Simulation summary

compound & space group & case & experiment & method & remark & result \\
\hline
monoclinic B6P5As & Cm, no. 8 & neutral As on the P site (site 5 of 5), 36-atom cell & - & HSE06@PBE & - & calculated largest eigenvalue gap in the neighborhood of the Fermi level 1.856 eV; calculated HOMO-LUMO gap 1.856 eV \\
rhombohedral Ga5AlN6 & R3, no. 146 & As-on-N substitution (site 2 of 4), 1 in 24 & - & PBE0@PBE & - & calculated largest eigenvalue gap in the neighborhood of the Fermi level 3.566 eV; calculated HOMO-LUMO gap 3.566 eV \\
ScInSi2O7 & C2 & - & - & DFT (PBE) & - & calculated largest eigenvalue gap in the neighborhood of the Fermi level 3.716 eV; calculated HOMO-LUMO gap 3.716 eV \\
tetragonal ordered AlSb0.5As0.5 & P-4m2, no. 115 & - & - & DFT (PBE) & - & calculated largest eigenvalue gap in the neighborhood of the Fermi level 0.706 eV; calculated HOMO-LUMO gap 0.706 eV \\
NbPO5 & P4/nmm & - & - & r2SCAN meta-GGA & - & calculated largest eigenvalue gap in the neighborhood of the Fermi level 3.729 eV; calculated HOMO-LUMO gap 3.729 eV \\
BiSb3Se2Te4 & - & Ge-on-Sb substitution (site 2 of 3) in a sheet, 1 in 6 & - & DFT (PBEsol) & - & calculated largest eigenvalue gap in the neighborhood of the Fermi level 0.635 eV; calculated HOMO-LUMO gap 0.000 eV \\
rhombohedral RbCl (rubidium chloride) & R-3m, no. 166 & Ba-on-Rb substitution, under +1% of biaxial strain in the (111) plane, 25% Ba & undoped RbCl (rock salt, Fm-3m): band gap = 8.5 eV (mostly low-temperature values) & PBE0 & doubtful: the moment doesn't fit the electron count, so bands are partly filled on this k-mesh & calculated largest eigenvalue gap in the neighborhood of the Fermi level 5.577 eV; calculated HOMO-LUMO gap 0.000 eV; total spin moment ms of the cell 0.852 Bohr magnetons; largest local magnetic moment (spin contribution) 0.270 Bohr magnetons \\
alpha-quartz germanium dioxide & - & - & band gap = 6.6 eV (hexagonal, quartz type) & HSE06@PBE & - & calculated largest eigenvalue gap in the neighborhood of the Fermi level 5.312 eV; calculated HOMO-LUMO gap 5.312 eV \\
HfZr3O8 & Pmm2 & - & - & PBE0@PBE & - & calculated largest eigenvalue gap in the neighborhood of the Fermi level 6.868 eV; calculated HOMO-LUMO gap 6.868 eV \\
AlN (aluminum nitride) & - & neutral Al vacancy, 36-atom cell & undoped AlN (wurtzite, P63mc): band gap = 6.2 eV (298 K) & HSEsol & - & calculated largest eigenvalue gap in the neighborhood of the Fermi level 2.969 eV; calculated HOMO-LUMO gap 0.881 eV; total spin moment ms of the cell 3 Bohr magnetons; largest local magnetic moment (spin contribution) 0.491 Bohr magnetons \\
InGaAl2N4 & P2221 & - & - & PBE+D4 & - & calculated largest eigenvalue gap in the neighborhood of the Fermi level 1.854 eV; calculated HOMO-LUMO gap 1.854 eV \\
monoclinic ScTaO4 (scandium tantalate) & C2/c, no. 15 & Ti-on-Sc substitution, 1 in 4 & - & PBE0 & doubtful & calculated largest eigenvalue gap in the neighborhood of the Fermi level 3.492 eV \\